Computed values

At the r²SCAN+rVV10 level, TiO2-ended tetragonal SrTiO3(001) after HF adsorption at 9.9 per nm² on the bare surface (1.21 nm² cell) (remark: a rebuilt layer, which a real surface needn't reach) shows a mean Bader charge before the modification (lifted surface O bonded to 3 H of the added atoms) of -1.25 e and a mean Bader charge after the modification (lifted surface O bonded to 3 H of the added atoms) of -1.24 e. At the r²SCAN+rVV10 level, initially bare ZrN(100), after replacing 4.8 N per nm² by 3 Cl each (0.84 nm² cell) (remark: a rebuilt layer, which a real surface needn't reach) shows a mean Bader charge before the modification (surface Zr bonded to 1 Cl of the added atoms) of 1.91 e, a mean Bader charge after the modification (surface Zr bonded to 1 Cl of the added atoms) of 1.98 e, a mean length of the intact back bonds to N before the modification (surface Zr bonded to 1 Cl of the added atoms) of 2.289 Å and a mean length of the intact back bonds to N after the modification (surface Zr bonded to 1 Cl of the added atoms) of 2.273 Å. At the r²SCAN+rVV10 level, Ge(110)-H surface (one H on each top Ge atom) at an adsorbed HCl coverage of 2.2 per nm² (1.36 nm² cell) (remark: a rebuilt layer, which a real surface needn't reach) shows a mean Bader charge before the modification (surface Ge bonded to 1 Cl of the added atoms) of 0.31 e, a mean Bader charge after the modification (surface Ge bonded to 1 Cl of the added atoms) of 0.44 e, a mean length of the intact back bonds to Ge before the modification (surface Ge bonded to 1 Cl of the added atoms) of 2.433 Å and a mean length of the intact back bonds to Ge after the modification (surface Ge bonded to 1 Cl of the added atoms) of 2.433 Å. At the r²SCAN+rVV10 level, the (10-10) face of beta-Si3N4, initially unpassivated, after 2.3 N per square nanometer are each substituted with 3 Br (1.32 nm² cell) (remark: a rebuilt layer, which a real surface needn't reach) shows a mean Bader charge before the modification (surface Si bonded to 1 Br of the added atoms) of 3.14 e, a mean Bader charge after the modification (surface Si bonded to 1 Br of the added atoms) of 3.10 e, a mean length of the intact back bonds to N before the modification (surface Si bonded to 1 Br of the added atoms) of 1.723 Å and a mean length of the intact back bonds to N after the modification (surface Si bonded to 1 Br of the added atoms) of 1.719 Å. At the r²SCAN+rVV10 level, initially bare Rh(111), after adsorbing 1.3 S per nm² (0.75 nm² cell) (remark: r2SCAN+rVV10's magnetism here may be an artefact) shows a mean Bader charge before the modification (surface Rh bonded to 1 S of the added atoms) of -0.05 e, a mean Bader charge after the modification (surface Rh bonded to 1 S of the added atoms) of 0.05 e, a mean length of the intact back bonds to Rh before the modification (surface Rh bonded to 1 S of the added atoms) of 2.668 Å and a mean length of the intact back bonds to Rh after the modification (surface Rh bonded to 1 S of the added atoms) of 2.707 Å. According to r²SCAN+rVV10, GaN(10-10) with one NH2 on each top Ga and one H on each top N, after adsorption of 1.0 HCl per nm² (0.99 nm² cell) has a mean Bader charge before the modification (surface N bonded to 1 H of the added atoms) of -1.31 e and a mean Bader charge after the modification (surface N bonded to 1 H of the added atoms) of -1.25 e. According to r²SCAN+rVV10, Br adsorbed on clean Mo(100), coverage 15.2 nm⁻² (0.79 nm² cell) (remark: a rebuilt layer, which a real surface needn't reach; r2SCAN+rVV10's magnetism here may be an artefact) has a mean Bader charge before the modification (surface Mo bonded to 3 Br of the added atoms) of -0.10 e, a mean Bader charge after the modification (surface Mo bonded to 3 Br of the added atoms) of 0.41 e, a mean length of the intact back bonds to Mo before the modification (surface Mo bonded to 3 Br of the added atoms) of 2.692 Å and a mean length of the intact back bonds to Mo after the modification (surface Mo bonded to 3 Br of the added atoms) of 2.815 Å. At the r²SCAN+rVV10 level, α-quartz SiO2(10-10) with 7.6 vicinal silanols per nm², after replacing 0.8 OH per nm² by Cl (1.31 nm² cell) shows a mean Bader charge before the modification (surface Si bonded to 1 Cl of the added atoms) of 3.36 e, a mean Bader charge after the modification (surface Si bonded to 1 Cl of the added atoms) of 3.30 e, a mean length of the intact back bonds to O before the modification (surface Si bonded to 1 Cl of the added atoms) of 1.612 Å and a mean length of the intact back bonds to O after the modification (surface Si bonded to 1 Cl of the added atoms) of 1.604 Å. According to r²SCAN+rVV10, I adsorbed on clean Ru(10-10), coverage 8.7 nm⁻² (0.92 nm² cell) (remark: its electronic state is in doubt; r2SCAN+rVV10's magnetism here may be an artefact) has a mean Bader charge before the modification (surface Ru bonded to 1 I of the added atoms) of -0.04 e, a mean Bader charge after the modification (surface Ru bonded to 1 I of the added atoms) of 0.07 e, a mean length of the intact back bonds to Ru before the modification (surface Ru bonded to 1 I of the added atoms) of 2.637 Å and a mean length of the intact back bonds to Ru after the modification (surface Ru bonded to 1 I of the added atoms) of 2.646 Å. According to r²SCAN+rVV10, initially bare α-Al2O3(1-102), after replacing 6.6 O per nm² by S (1.22 nm² cell) (remark: a rebuilt layer, which a real surface needn't reach) has a mean Bader charge before the modification (surface Al bonded to 1 S of the added atoms) of 2.58 e, a mean Bader charge after the modification (surface Al bonded to 1 S of the added atoms) of 2.54 e, a mean length of the intact back bonds to O before the modification (surface Al bonded to 1 S of the added atoms) of 1.895 Å and a mean length of the intact back bonds to O after the modification (surface Al bonded to 1 S of the added atoms) of 1.889 Å. At the r²SCAN+rVV10 level, initially bare amorphous InGaZnO4, after adsorbing 12.0 HCl per nm² (1.16 nm² cell) (remark: a rebuilt layer, which a real surface needn't reach; one patch of a glass that a learned potential made) shows a mean Bader charge before the modification (lifted surface O bonded to 2 H of the added atoms) of -1.25 e, a mean Bader charge after the modification (lifted surface O bonded to 2 H of the added atoms) of -1.22 e, a mean length of the intact back bonds to Zn before the modification (lifted surface O bonded to 2 H of the added atoms) of 1.828 Å and a mean length of the intact back bonds to Zn after the modification (lifted surface O bonded to 2 H of the added atoms) of 2.023 Å. At the r²SCAN+rVV10 level, initially bare W(110), after adsorbing 14.2 S per nm² (0.85 nm² cell) (remark: a rebuilt layer, which a real surface needn't reach) shows a mean Bader charge before the modification (surface W bonded to 2 S of the added atoms) of -0.07 e, a mean Bader charge after the modification (surface W bonded to 2 S of the added atoms) of 0.48 e, a mean length of the intact back bonds to W before the modification (surface W bonded to 2 S of the added atoms) of 2.717 Å and a mean length of the intact back bonds to W after the modification (surface W bonded to 2 S of the added atoms) of 2.732 Å. According to r²SCAN+rVV10, diamond(111), with one H on each top C atom, after adsorbing 18.3 O per nm² (0.88 nm² cell) has a mean Bader charge before the modification (surface C bonded to 1 O of the added atoms) of 0.02 e, a mean Bader charge after the modification (surface C bonded to 1 O of the added atoms) of 0.52 e, a mean length of the intact back bonds to C before the modification (surface C bonded to 1 O of the added atoms) of 1.532 Å and a mean length of the intact back bonds to C after the modification (surface C bonded to 1 O of the added atoms) of 1.540 Å. According to r²SCAN+rVV10, a restructured form of adsorbate-free C54-TiSi2(001) after adsorbing 5.1 N per nm² (1.57 nm² cell) (remark: a rebuilt layer, which a real surface needn't reach) has a mean Bader charge before the modification (surface Ti bonded to 1 N of the added atoms) of 1.25 e, a mean Bader charge after the modification (surface Ti bonded to 1 N of the added atoms) of 1.33 e, a mean length of the intact back bonds to Si, Ti before the modification (surface Ti bonded to 1 N of the added atoms) of 2.675 Å and a mean length of the intact back bonds to Si, Ti after the modification (surface Ti bonded to 1 N of the added atoms) of 2.682 Å. According to r²SCAN+rVV10, formerly bare Cu2O(111) after exchanging 4.8 O per nm² for Cl at 2 Cl per O (1.24 nm² cell) (remark: a rebuilt layer, which a real surface needn't reach) has a mean Bader charge before the modification (surface Cu bonded to 1 Cl of the added atoms) of 0.52 e, a mean Bader charge after the modification (surface Cu bonded to 1 Cl of the added atoms) of 0.55 e, a mean length of the intact back bonds to Cu, O before the modification (surface Cu bonded to 1 Cl of the added atoms) of 2.498 Å and a mean length of the intact back bonds to Cu, O after the modification (surface Cu bonded to 1 Cl of the added atoms) of 2.675 Å.